Simulation summary

HSE06 hybrid DFT predicts that Ge on Si's site next to interstitial O in α-quartz SiO2 [P3221] (charge +1, spin 1/2, about C1 symmetry, nucleus: O with 1 O at 1.31 Å and 1 Si at 1.76 Å, part of the defect, 1.31 Å from the atom with the most spin) has a ¹⁷O A-tensor eigenvalue of smallest magnitude of 34.2 MHz, a ¹⁷O principal hyperfine coupling constant (middle by magnitude) of 37.9 MHz, a ¹⁷O A-tensor eigenvalue of largest magnitude of -209 MHz and a core-polarization contribution to the ¹⁷O isotropic hyperfine coupling constant of 66.5 MHz.